When acetic acid adsorbed on fluorinated bixbyite Y2O3(111), with 9.3 F per nm² (coverage 0.52 per nm², intact) is calculated with r2SCAN+rVV10 (remark: one of several forms of this termination; at best metastable, as a reacted form is lower in r2SCAN+rVV10), the shortest bond from adsorbate O to surface Y is 2.37 Å, the shortest hydrogen bond (O-H···F, from the adsorbate's H to the acceptor) is 1.51 Å, the largest change in C-O bond length on adsorption is -0.046 Å, the largest change in O-H bond length on adsorption is 0.042 Å and the largest change in C-C bond length on adsorption is -0.005 Å.